formula	case	method	remark	result
O vacancy with added H near the amorphous HfO2/amorphous In3GaZn2O8 interface	depth in a-In3GaZn2O8 = 0.5 Å, relative to interface 1	HISS	one site in one model; a metastable level in HSE06; the passivant doesn't stay bonded at the defect; the same calculation in HSE06 missed its lab check	transition level above valence band of amorphous In3GaZn2O8 (+3/+2) 2.87 eV; transition level above valence band of amorphous In3GaZn2O8 (+2/+1) 1.49 eV
an O vacancy with added 2 H near the interface of amorphous Al2O3 on amorphous In3GaZn2O8	0.4 Å into the amorphous In3GaZn2O8 from interface 1	HISS	one site in one model; a metastable level in HSE06; the glass itself may hold the carrier; the passivant doesn't stay bonded at the defect; includes a wider rearrangement of the stack; the same calculation in HSE06 missed its lab check	transition level above valence band of amorphous In3GaZn2O8 (+3/+2) 0.84 eV